Calculated properties

formula & space group & method & result \\
\hline
CsRbMoO$_{4}$ & P2$_{1}$/m, #11 & r²SCAN shifted to the HSE06 gap & lowest photon energy with direct absorption coefficient α$_{dir}$ ≥ 1 μm⁻¹ 6.17 eV; calculated absorption edge offset above E$_{g}$ 0.05 eV; lowest photon energy with direct absorption coefficient α$_{dir}$ ≥ 10 μm⁻¹ 6.22 eV; α at 589 nm (direct transitions only) 0.00 per μm; maximum theoretical PV efficiency for a 0.5-micrometer-thick absorber (direct absorption only) 0.0 % \\
ordered Rb$_{0.5}$Na$_{0.5}$CaCl$_3$ & R3 & r²SCAN+rVV10 & ⟨V$_{Bader}$⟩(Rb) 28.8 Å³; ⟨V$_{Bader}$⟩(Na) 10.1 Å³; ⟨V$_{Bader}$⟩(Ca) 13.0 Å³; ⟨V$_{Bader}$⟩(Cl) 35.8 Å³ \\